Relaxed structures from a DFT study of these cases:
- a Si vacancy with added H near the interface of SiO2 on the polar faces of 4H-SiC
- a Si vacancy near the interface of SiO2 on the polar faces of 4H-SiC

They can include metastable forms and reference structures, such as a clean host or a free molecule. Learned potentials proposed many of the starting structures, and made any amorphous part.

A periodic cell (C91H9O63Si119, charge -3), relaxed in HSE06:
282
Lattice="11.0972 0 0 -0.4268 11.089 0 -0.8096 0.6209 25.9901" pbc="T T T"
C 4.058 4.619 0.505
C 4.938 1.613 0.631
C 3.166 7.619 0.649
C 7.954 1.045 0.735
C 0.961 5.292 0.728
C 6.147 6.855 0.715
C 8.261 9.029 0.704
C 10.842 0.106 0.777
C 1.877 2.372 0.762
C 10.002 3.047 0.796
C 7.022 3.883 0.789
C 9.175 6.062 0.81
C 0.172 8.283 0.811
C 5.299 9.806 0.782
C 2.31 10.553 0.764
Si 3.624 2.88 1.229
Si 2.745 5.841 1.178
Si 5.726 5.121 1.308
Si 4.87 8.079 1.349
Si 7.024 10.322 1.28
Si 1.45 0.653 1.391
Si 6.586 2.167 1.361
Si 0.597 3.571 1.395
Si 8.726 4.314 1.403
Si -0.236 6.577 1.445
Si 7.844 7.318 1.358
Si 1.885 8.812 1.356
Si 9.969 9.493 1.387
Si 4.028 11.034 1.366
Si 9.623 1.359 1.506
C 2.734 5.832 3.122
C 6.576 2.143 3.238
C 3.606 2.886 3.154
C 5.71 5.104 3.198
C 7.86 7.313 3.233
C 4.862 8.066 3.222
C 1.887 8.798 3.235
C 7.017 10.307 3.191
C 4.019 11.027 3.239
C 1.451 0.66 3.263
C 9.584 1.379 3.334
C 0.602 3.599 3.263
C 8.719 4.35 3.266
C -0.239 6.564 3.29
C 9.981 9.513 3.26
Si 2.325 4.114 3.825
Si 4.429 6.333 3.832
Si 6.574 8.565 3.846
Si 6.152 0.42 3.871
Si 3.167 1.169 3.864
Si 0.192 1.887 3.931
Si 8.279 2.624 3.899
Si 5.29 3.378 3.851
Si 10.428 4.836 3.901
Si 7.419 5.588 3.864
Si 1.479 7.063 3.859
Si 9.563 7.796 3.899
Si 3.587 9.3 3.875
Si 0.598 10.018 3.891
Si 8.707 10.742 3.909
C 5.286 3.371 5.737
C 2.318 4.115 5.724
C 7.416 5.588 5.741
C 4.426 6.335 5.721
C 1.468 7.065 5.74
C 6.564 8.558 5.731
C 6.143 0.407 5.75
C 3.157 1.164 5.755
C 0.175 1.89 5.794
C 8.271 2.622 5.766
C 10.419 4.842 5.767
C 9.559 7.799 5.768
C 3.579 9.297 5.755
C 0.592 10.023 5.772
C 8.697 10.745 5.777
Si 1.453 0.66 6.418
Si 9.552 1.385 6.398
Si 6.558 2.128 6.386
Si 3.585 2.884 6.396
Si 0.615 3.622 6.393
Si 8.702 4.352 6.381
Si 5.701 5.104 6.368
Si 2.734 5.834 6.39
Si -0.241 6.572 6.384
Si 7.838 7.321 6.377
Si 4.856 8.059 6.382
Si 1.877 8.791 6.4
Si 9.981 9.523 6.417
Si 6.988 10.268 6.411
Si 4.008 11.018 6.402
C 6.548 2.119 8.25
C 8.701 4.347 8.236
C 5.691 5.106 8.229
C -0.242 6.577 8.241
C 7.829 7.325 8.232
C 1.442 0.663 8.293
C 9.545 1.381 8.254
C 3.578 2.879 8.277
C 0.613 3.623 8.256
C 2.72 5.83 8.266
C 4.848 8.058 8.254
C 1.865 8.793 8.27
C 9.973 9.527 8.285
C 6.98 10.272 8.283
C 3.998 11.015 8.278
Si 6.958 3.855 8.836
Si 9.131 6.107 8.838
Si 7.841 0.911 8.929
Si 4.848 1.646 8.947
Si 1.874 2.395 8.939
Si 10.008 3.095 8.861
Si 3.997 4.606 8.925
Si 1.015 5.344 8.935
Si 6.128 6.829 8.906
Si 3.143 7.557 8.921
Si 0.157 8.293 8.926
Si 8.257 9.034 8.934
Si 5.271 9.775 8.937
Si 2.296 10.514 8.929
Si -0.703 11.254 8.932
C 10.022 3.075 10.705
C 6.946 3.849 10.665
C 9.123 6.11 10.656
C 7.84 0.922 10.815
C 1.867 2.401 10.83
C 3.994 4.606 10.81
C 1.004 5.34 10.831
C 6.117 6.83 10.765
C 3.131 7.561 10.779
C 0.138 8.29 10.801
C 8.244 9.038 10.808
C 5.265 9.783 10.81
C 2.285 10.517 10.801
C -0.714 11.258 10.811
C 4.84 1.65 10.851
Si 8.699 4.351 11.092
Si 1.428 0.662 11.421
Si 6.57 2.173 11.442
Si 5.733 5.106 11.384
Si -0.322 6.557 11.446
Si 1.851 8.782 11.434
Si 9.949 9.523 11.441
Si 9.543 1.413 11.483
Si 3.564 2.901 11.502
Si 0.563 3.618 11.477
Si 2.724 5.852 11.471
Si 7.822 7.287 11.467
Si 4.848 8.053 11.509
Si 6.969 10.276 11.458
Si 3.988 10.991 11.484
C 8.715 4.287 12.803
C 5.78 5.085 13.236
C 7.91 7.168 13.244
C 1.425 0.664 13.269
C 6.574 2.205 13.342
C -0.324 6.54 13.348
C 4.742 8.041 13.294
C 1.803 8.801 13.295
C 9.939 9.539 13.305
C 6.968 10.388 13.316
C 3.542 2.915 13.447
C 0.525 3.613 13.422
C 2.746 5.84 13.359
C 3.975 10.987 13.383
C 9.54 1.427 13.457
H 6.675 9.375 13.646
Si 7.615 5.457 13.74
Si 10.144 4.793 13.843
Si 6.113 0.477 13.944
Si 3.124 1.135 13.942
Si 8.315 2.873 13.871
Si 5.313 3.441 13.923
Si 4.562 6.373 13.881
Si 1.389 7.064 13.902
Si 9.435 7.788 13.893
Si 0.548 10.02 13.891
Si 0.18 1.861 14
Si 2.216 4.199 14.034
Si 3.543 9.171 13.98
Si 8.657 10.742 13.981
C 8.672 4.394 15.111
H 1.262 7.139 15.356
O 4.787 6.162 15.519
O 9.284 7.931 15.523
O 0.623 10.204 15.535
O 6.03 0.607 15.555
O 2.93 1.019 15.574
O 5.498 3.633 15.552
O 3.3 8.957 15.614
O 8.616 10.478 15.606
O 0.412 1.642 15.663
O 2.008 4.467 15.669
Si 1.521 0.52 16.209
H 8.654 4.446 16.195
Si 8.441 9.035 16.381
Si 5.209 4.93 16.472
O 6.912 8.7 16.707
H 10.413 1.711 17.028
Si 6.258 0.944 17.099
Si 2.455 5.149 17.075
O 2.515 6.755 17.087
Si 3.192 8.248 17.073
O 7.483 1.998 17.285
O 3.927 4.578 17.403
O 6.321 5.246 17.606
O 4.928 1.681 17.696
O 4.661 8.202 17.688
O 9.217 9.023 17.826
O 1.267 11.471 17.809
O 10.04 1.536 17.904
O 6.172 10.7 17.885
O 2.158 9.066 18.038
Si 5.977 9.069 18.185
Si 8.67 2.221 18.346
O 1.571 4.601 18.329
O 8.881 3.825 18.524
O 9.147 6.504 18.731
Si 1.625 10.306 18.91
Si 8.645 8.042 18.976
O 7.055 8.188 19.117
Si 4.628 2.287 19.16
Si 5.942 5.109 19.206
O 3.051 2.617 19.356
O 5.48 3.594 19.521
Si 8.796 5.122 19.479
Si 1.944 3.735 19.647
H 4.945 6.076 19.653
O 5.124 9.551 19.679
O 8.251 1.53 19.759
O 0.27 10.065 19.769
O 2.735 10.648 20.048
O 7.304 5.28 20.072
O 5.123 1.171 20.207
O 0.581 3.042 20.191
O 9.314 8.508 20.374
Si 4.337 10.683 20.424
O 9.815 4.87 20.714
O 2.466 4.7 20.881
Si -0.851 9.713 20.859
Si 8.748 1.173 21.238
Si -0.465 3.607 21.295
O 9.316 10.979 21.276
O 9.629 2.444 21.752
O 1.077 6.718 21.802
O 4.72 10.585 22.034
O 7.442 0.961 22.203
Si 1.682 5.259 22.177
O -0.129 9.096 22.193
O 0.459 4.219 22.508
Si 0.222 7.658 22.798
Si 5.675 11.494 22.959
O 9.984 6.819 23.237
O 2.567 5.48 23.519
O 5.185 1.493 23.737
O 8.826 4.465 24.122
O 1.159 7.871 24.112
O 4.178 3.681 24.243
O 5.09 5.991 24.332
O 3.937 8.184 24.298
O 6.672 8.248 24.311
O 2.368 10.105 24.349
O 6.185 10.665 24.257
O 2.631 1.579 24.377
O 9.736 2.03 24.35
O 8.722 10.366 24.365
O -0.003 11.273 24.353
Si 9.591 5.881 24.482
Si 3.705 5.15 24.616
Si 4.111 2.166 24.716
Si 5.317 7.513 24.842
Si 2.444 8.556 24.797
Si 7.307 9.683 24.836
Si 1.498 11.322 24.914
Si 9.626 11.629 24.908
Si 8.776 3.126 25.064
O 7.411 2.163 25.348
O -0.109 5.648 25.311
O 8.548 6.756 25.369
H 0.98 2.998 25.659
H 6.242 4.492 25.687
H -0.658 8.859 25.707
H 4.465 10.437 25.679

A periodic cell (C91H9O63Si119, charge -2, net moment 1 μB), relaxed in HSE06:
282
Lattice="11.0972 0 0 -0.4268 11.089 0 -0.8096 0.6209 25.9901" pbc="T T T"
C 4.059 4.62 0.506
C 4.939 1.615 0.633
C 3.168 7.62 0.65
C 7.955 1.045 0.736
C 0.962 5.293 0.729
C 6.149 6.856 0.717
C 8.263 9.03 0.706
C 10.843 0.108 0.779
C 1.878 2.373 0.764
C 10.002 3.047 0.798
C 7.024 3.884 0.792
C 9.177 6.062 0.812
C 0.174 8.284 0.813
C 5.3 9.807 0.784
C 2.311 10.554 0.765
Si 3.626 2.881 1.227
Si 2.746 5.842 1.176
Si 5.728 5.122 1.306
Si 4.871 8.079 1.347
Si 7.025 10.323 1.278
Si 1.451 0.654 1.39
Si 6.587 2.167 1.36
Si 0.597 3.572 1.393
Si 8.728 4.315 1.402
Si -0.234 6.578 1.445
Si 7.846 7.318 1.357
Si 1.887 8.813 1.355
Si 9.971 9.494 1.386
Si 4.029 11.035 1.364
Si 9.624 1.36 1.506
C 2.735 5.833 3.124
C 6.577 2.144 3.241
C 3.607 2.887 3.156
C 5.711 5.105 3.2
C 7.861 7.314 3.236
C 4.864 8.067 3.224
C 1.888 8.799 3.237
C 7.019 10.307 3.193
C 4.02 11.029 3.241
C 1.453 0.661 3.264
C 9.585 1.381 3.336
C 0.603 3.6 3.266
C 8.72 4.351 3.269
C -0.237 6.564 3.294
C 9.982 9.514 3.263
Si 5.291 3.379 3.848
Si 2.326 4.115 3.823
Si 4.43 6.334 3.829
Si 6.576 8.566 3.843
Si 6.154 0.422 3.868
Si 3.168 1.171 3.861
Si 0.194 1.888 3.928
Si 8.281 2.626 3.897
Si 10.43 4.837 3.9
Si 7.421 5.589 3.862
Si 1.481 7.064 3.857
Si 9.565 7.797 3.897
Si 3.589 9.301 3.872
Si 0.6 10.02 3.888
Si 8.708 10.743 3.906
C 5.287 3.373 5.739
C 2.32 4.116 5.727
C 7.418 5.589 5.745
C 4.427 6.336 5.724
C 1.47 7.066 5.745
C 6.566 8.559 5.733
C 6.145 0.409 5.751
C 3.159 1.166 5.756
C 0.177 1.891 5.795
C 8.273 2.624 5.769
C 10.421 4.843 5.771
C 9.561 7.8 5.771
C 3.581 9.298 5.757
C 0.594 10.024 5.774
C 8.7 10.747 5.779
Si 1.455 0.662 6.413
Si 9.555 1.387 6.393
Si 6.559 2.13 6.381
Si 3.587 2.886 6.392
Si 0.617 3.622 6.389
Si 8.704 4.354 6.379
Si 5.702 5.105 6.364
Si 2.736 5.835 6.387
Si -0.239 6.572 6.381
Si 7.84 7.321 6.371
Si 4.857 8.061 6.375
Si 1.879 8.793 6.396
Si 9.984 9.524 6.411
Si 6.99 10.27 6.404
Si 4.01 11.02 6.395
C 8.703 4.35 8.245
C 5.692 5.107 8.233
C -0.242 6.577 8.247
C 7.83 7.327 8.235
C 1.444 0.664 8.294
C 9.549 1.383 8.254
C 6.549 2.122 8.25
C 3.58 2.881 8.28
C 0.615 3.624 8.259
C 2.723 5.832 8.27
C 4.849 8.059 8.253
C 1.867 8.794 8.272
C 9.976 9.528 8.286
C 6.982 10.274 8.282
C 4 11.018 8.277
Si 6.96 3.855 8.834
Si 9.132 6.109 8.834
Si 7.843 0.914 8.919
Si 4.849 1.647 8.943
Si 1.877 2.396 8.935
Si 10.011 3.095 8.859
Si 3.999 4.606 8.922
Si 1.018 5.343 8.929
Si 6.126 6.829 8.893
Si 3.146 7.559 8.917
Si 0.161 8.296 8.92
Si 8.26 9.039 8.92
Si 5.271 9.779 8.925
Si 2.298 10.516 8.924
Si -0.7 11.256 8.926
C 10.023 3.075 10.71
C 6.948 3.848 10.671
C 9.127 6.11 10.671
C 7.843 0.922 10.807
C 1.87 2.402 10.831
C 3.997 4.608 10.816
C 1.008 5.339 10.833
C 6.119 6.83 10.765
C 3.137 7.562 10.784
C 0.144 8.29 10.802
C 8.248 9.034 10.806
C 5.262 9.784 10.802
C 2.288 10.519 10.801
C -0.711 11.258 10.812
C 4.842 1.65 10.853
Si 8.7 4.341 11.092
Si 1.432 0.664 11.418
Si 6.57 2.165 11.442
Si 5.733 5.1 11.383
Si -0.306 6.559 11.435
Si 7.83 7.28 11.393
Si 1.857 8.787 11.43
Si 9.958 9.527 11.435
Si 6.961 10.269 11.445
Si 9.544 1.408 11.478
Si 3.565 2.9 11.503
Si 0.567 3.615 11.475
Si 2.728 5.853 11.468
Si 4.849 8.063 11.494
Si 3.989 10.994 11.481
C 8.722 4.295 12.809
C 5.781 5.089 13.244
C 1.43 0.666 13.267
C 6.574 2.203 13.347
C -0.34 6.536 13.344
C 7.902 7.163 13.253
C 4.78 8.053 13.298
C 1.817 8.8 13.293
C 9.95 9.536 13.309
C 6.994 10.477 13.267
C 0.531 3.614 13.424
C 2.745 5.85 13.362
C 3.973 10.988 13.384
C 9.549 1.425 13.456
C 3.543 2.919 13.451
H 7.077 7.78 13.634
Si 7.607 5.386 13.772
Si 3.125 1.138 13.948
Si 8.319 2.853 13.871
Si 5.309 3.435 13.935
Si 10.155 4.777 13.854
Si 4.553 6.37 13.894
Si 1.388 7.072 13.905
Si 9.49 7.804 13.914
Si 0.567 10.028 13.894
Si 6.103 0.461 13.958
Si 0.189 1.86 14.005
Si 2.22 4.201 14.044
Si 3.556 9.184 13.991
Si 8.663 10.736 13.991
C 8.675 4.371 15.122
H 1.242 7.145 15.357
O 4.801 6.168 15.522
O 9.236 7.928 15.515
O 0.629 10.205 15.535
O 6.029 0.596 15.562
O 2.932 1.018 15.577
O 5.503 3.642 15.557
O 3.307 8.95 15.613
O 8.615 10.477 15.609
O 0.416 1.641 15.662
O 2.001 4.475 15.67
Si 1.524 0.521 16.221
H 8.644 4.418 16.205
Si 8.42 9.045 16.401
Si 5.207 4.933 16.487
O 6.895 8.696 16.698
H 10.418 1.724 17.043
Si 6.263 0.939 17.11
Si 2.445 5.151 17.085
O 2.506 6.757 17.073
Si 3.186 8.248 17.082
O 7.492 1.989 17.277
O 3.92 4.582 17.4
O 6.32 5.251 17.612
O 4.933 1.679 17.696
O 4.656 8.194 17.69
O 9.21 9.018 17.827
O 1.266 11.472 17.815
O 10.042 1.534 17.913
O 6.183 10.693 17.888
O 2.151 9.071 18.032
Si 5.964 9.067 18.202
O 1.564 4.6 18.333
Si 8.67 2.221 18.353
O 8.876 3.828 18.511
O 9.145 6.502 18.726
Si 1.619 10.304 18.921
Si 8.642 8.035 18.985
O 7.05 8.182 19.112
Si 4.628 2.284 19.162
Si 5.947 5.107 19.219
O 3.052 2.619 19.346
O 5.484 3.591 19.515
Si 8.803 5.118 19.479
Si 1.943 3.731 19.654
H 4.948 6.074 19.662
O 5.114 9.55 19.677
O 8.245 1.534 19.762
O 0.26 10.058 19.765
O 7.312 5.276 20.076
O 2.73 10.642 20.054
O 5.119 1.165 20.205
O 0.584 3.032 20.195
O 9.307 8.507 20.378
Si 4.332 10.681 20.433
O 9.826 4.863 20.704
O 2.466 4.699 20.881
Si -0.856 9.712 20.866
Si 8.744 1.173 21.243
Si -0.461 3.602 21.299
O 9.312 10.979 21.273
O 9.627 2.443 21.752
O 1.077 6.717 21.801
O 4.722 10.58 22.037
O 7.438 0.96 22.203
Si 1.683 5.26 22.18
O -0.13 9.094 22.194
O 0.462 4.217 22.508
Si 0.223 7.656 22.8
Si 5.675 11.492 22.965
O 9.986 6.818 23.238
O 2.569 5.481 23.519
O 5.183 1.491 23.738
O 8.826 4.467 24.124
O 1.161 7.872 24.113
O 4.181 3.682 24.244
O 5.094 5.991 24.334
O 3.94 8.186 24.299
O 6.675 8.247 24.312
O 6.186 10.665 24.261
O 2.63 1.582 24.379
O 9.736 2.031 24.351
O 2.371 10.107 24.35
O 8.723 10.366 24.366
O -0.003 11.272 24.354
Si 9.592 5.881 24.483
Si 3.708 5.151 24.615
Si 4.11 2.167 24.716
Si 5.32 7.513 24.841
Si 2.446 8.558 24.796
Si 7.31 9.682 24.837
Si 1.499 11.323 24.913
Si 9.626 11.63 24.907
Si 8.777 3.127 25.064
O 7.412 2.164 25.35
O -0.108 5.648 25.313
O 8.551 6.759 25.372
H 0.981 3 25.661
H 6.244 4.493 25.689
H -0.657 8.86 25.71
H 4.466 10.438 25.681
